DFT results

At the DFT-r2SCAN level, BaPbCl4 (Pmc2_1) shows a net magnetization of 0.0 μB per atom.
According to r²SCAN+rVV10, CaAlSiH (P3m1) has a mass per unit volume of 2.32 g/cm³, an energy relative to competing phases of 5 meV/atom and a crystal binding energy relative to isolated atoms of 3.76 eV per atom.
According to DFT-r2SCAN, NaLiCu2O4 (P-1) (remark: without LO-TO splitting) has a highest optical phonon frequency at Γ of 678 cm⁻¹.
According to r²SCAN+rVV10, indium(I) iodide (InI) (Fm-3m) has a mass per unit volume of 4.93 g/cm³ and a crystal binding energy relative to isolated atoms of 2.51 eV per atom. Experimentally, InI (Cmcm) has a cohesive energy of 2.35 eV per atom. Experimentally, InI (orthorhombic, Cmcm) has a density of 5.31 g/cm³ (298 K).
At the DFT-r2SCAN level, strontium aluminate (SrAl2O4) (I-4) shows a net magnetization of 0.0 μB per atom.
According to DFT-r2SCAN, LiLaTi2O6 (Cmmm) has a formation energy per atom of -3.3 eV per atom.
According to DFT-r2SCAN, barium bismuth tantalate (BaBi2Ta2O9) (I4/mmm) has a mass per unit volume of 9.18 g/cm³, an energy relative to competing phases of 17 meV/atom and a crystal binding energy relative to isolated atoms of 5.99 eV per atom.
According to DFT-r2SCAN, YRhP (P6_3/mmc) has a mass per unit volume of 6.65 g/cm³, an energy relative to competing phases of 37 meV/atom, a crystal binding energy relative to isolated atoms of 5.69 eV per atom and a density of states at the Fermi level of 0.56 per eV per atom.
At the r²SCAN+rVV10 level, ScAsPo (P4/nmm) shows a mass per unit volume of 7.23 g/cm³, an energy relative to competing phases of 139 meV/atom, a crystal binding energy relative to isolated atoms of 4.18 eV per atom and a density of states at the Fermi level of 0.47 per eV per atom.
At the r²SCAN+rVV10 level, ZrCoSn (P-62m) shows a calculated electronic band gap of 0.0 eV.
At the r²SCAN+rVV10 level, ZnIr2Se4 (Fd-3m) shows a calculated electronic band gap of 0.9 eV.
According to DFT-r2SCAN, Rb2HfI4Br2 (I4/mmm) (remark: without LO-TO splitting) has a highest optical phonon frequency at Γ of 206 cm⁻¹.